Simulation summary

Calculations on yttrium scandium indium nitride (YSc2InN) in P4/mmm with DFT-r2SCAN yield an E_form of -1.23 eV per atom.

Calculations on indium aluminum selenide (InAlSe3) in C2/m with SevenNet-l3i5+D3(BJ) (machine-learned potential) yield a minimum optical phonon frequency ω_min at the Γ point (imaginary modes negative) of 34.99 cm-1.

Calculations on infinite-layer SrCuO2 in P4/mmm ((001) in-plane biaxial strain of +0.8%) with DFT-r2SCAN yield an average volume per atom of 13.3 Å³ per atom.

Calculations on LiZrPdGa in F-43m with PET-OMAD-S+D3(BJ) (machine-learned potential) yield an E_form of -0.68 eV per atom.

Calculations on TiVGe in Pmm2 with DFT-PBEsol yield an E_form of -0.50 eV per atom.

Calculations on Nb3V2Cr in Cmmm (+2.4% biaxial strain in the (001) plane) with PET-MAD-S 1.6 (machine-learned potential) yield an average volume per atom of 15.9 Å³ per atom.

Calculations on Pb3HgS3Te in Pmm2 with DFT-r2SCAN yield a density ρ of 7.612 g/cm³, a mean nearest-neighbor separation of 2.816 angstrom, a unit-cell parameter a of 4.330 angstrom, a b-axis lattice constant of 5.867 angstrom, a lattice constant c of 8.982 angstrom and a mean bond length between the Pb site and its 4 nearest neighbours of 2.940 angstrom.

With DFT-r2SCAN, we obtain for tungsten molybdenum titanium carbide (WMoTiC3) in P-6 (remark: without LO-TO splitting) a highest optical phonon frequency at Γ of 664 cm-1.

With PBEsol+SOC, we obtain for potassium barium hafnium oxide (KBaHf2O6) in Fm-3m an electronic density of states near the Fermi level (within about 0.2 eV) of 0.604 states/eV per atom.

With DFT-HSE06, we obtain for Sc2AlIn in Fm-3m an average volume per atom of 20.8 Å³ per atom.

With BEEF-vdW, we obtain for the Zr-Nb-Pd compound Zr3NbPd8 in C2/m an E_form of -0.64 eV per atom.

Calculations on MgCd2S2Se in I-4m2 with DFT-PBEsol yield an average electron effective mass of 0.14 m0.